We ran r²SCAN on ThP$_2$ in Pnma and found that its absorptive part of the interband relative permittivity at 3 eV is 20 and its absorptive part of the interband relative permittivity at 5 eV is 9.2. We ran r²SCAN on SrRh$_2$Al$_2$ in P4/nmm and found that its absorptive part of the interband relative permittivity at 3 eV is 9.3 and its absorptive part of the interband relative permittivity at 5 eV is 3.8. When YAuIn$_2$ in P4/mmm is calculated with r²SCAN, the absorptive part of the interband relative permittivity at 3 eV is 9.1 and the absorptive part of the interband relative permittivity at 5 eV is 7.0. When SrScCu$_2$ in P4/mmm is calculated with r²SCAN, the absorptive part of the interband relative permittivity at 3 eV is 8.6 and the absorptive part of the interband relative permittivity at 5 eV is 6.5. When FrPbSb in C2/m is calculated with r²SCAN+rVV10, the absorptive part of the interband relative permittivity at 0.5 eV is 0.12, the absorptive part of the interband relative permittivity at 0.75 eV is 2.1, the absorptive part of the interband relative permittivity at 1 eV is 5.2, the absorptive part of the interband relative permittivity at 1.25 eV is 4.4, the absorptive part of the interband relative permittivity at 1.5 eV is 4.2 and the absorptive part of the interband relative permittivity at 2 eV is 7.0. We ran r²SCAN on AcRuIrGe$_2$ in I$\bar{4}$m2 and found that its absorptive part of the interband relative permittivity at 0.5 eV is 17, its absorptive part of the interband relative permittivity at 0.75 eV is 16, its absorptive part of the interband relative permittivity at 1 eV is 23, its absorptive part of the interband relative permittivity at 1.25 eV is 20, its absorptive part of the interband relative permittivity at 1.5 eV is 14 and its absorptive part of the interband relative permittivity at 2 eV is 15. We ran r²SCAN on Sc2RhGa3 in Fmmm and found that its absorptive part of the interband relative permittivity at 0.5 eV is 46, its absorptive part of the interband relative permittivity at 0.75 eV is 33, its absorptive part of the interband relative permittivity at 1 eV is 25, its absorptive part of the interband relative permittivity at 1.25 eV is 25, its absorptive part of the interband relative permittivity at 1.5 eV is 26 and its absorptive part of the interband relative permittivity at 2 eV is 20. When ZrAgZn14 in Amm2 is calculated with r²SCAN, the absorptive part of the interband relative permittivity at 0.5 eV is 113, the absorptive part of the interband relative permittivity at 0.75 eV is 88, the absorptive part of the interband relative permittivity at 1 eV is 66, the absorptive part of the interband relative permittivity at 1.25 eV is 54, the absorptive part of the interband relative permittivity at 1.5 eV is 46 and the absorptive part of the interband relative permittivity at 2 eV is 34. When Sc$_3$Pd$_2$Al$_9$ in Immm is calculated with r²SCAN, the absorptive part of the interband relative permittivity at 0.5 eV is 54, the absorptive part of the interband relative permittivity at 0.75 eV is 42, the absorptive part of the interband relative permittivity at 1 eV is 39, the absorptive part of the interband relative permittivity at 1.25 eV is 38, the absorptive part of the interband relative permittivity at 1.5 eV is 35 and the absorptive part of the interband relative permittivity at 2 eV is 25. We ran r²SCAN on Nb$_2$CuIn in P4/mmm and found that its absorptive part of the interband relative permittivity at 3 eV is 17 and its absorptive part of the interband relative permittivity at 5 eV is 9.5. When La$_7$Ru$_2$Ag$_2$ in Cmmm is calculated with r²SCAN, the absorptive part of the interband relative permittivity at 3 eV is 14 and the absorptive part of the interband relative permittivity at 5 eV is 6.4. We ran r²SCAN on ordered Zr$_{0.25}$Ti$_{0.75}$N in Cmmm and found that its absorptive part of the interband relative permittivity at 0.5 eV is 37, its absorptive part of the interband relative permittivity at 0.75 eV is 9.3, its absorptive part of the interband relative permittivity at 1 eV is 5.0, its absorptive part of the interband relative permittivity at 1.25 eV is 4.0, its absorptive part of the interband relative permittivity at 1.5 eV is 2.7 and its absorptive part of the interband relative permittivity at 2 eV is 1.8.